Simulation summary

crystal	symmetry	system	method	adsorption energy of whole NH3 in RPBE [eV]
ordered Ba$_{1.5}$Sr$_{0.5}$Ge	P2$_{1}$/m	(100) slab	RPBE	-0.43
ZrNb2C3	Immm	(010) surface	RPBE	-0.52